Simulation summary

* Ta (Im-3m, No. 229), [221] tensile deformation with full transverse and shear relaxation: DFT (r2SCAN) (remark: not checked against measurements; approximate; only a few wavevectors were tested) critical true stress σc (elastic instability occurs first) 22.9 GPa, tensile engineering strain at first instability 21.0 %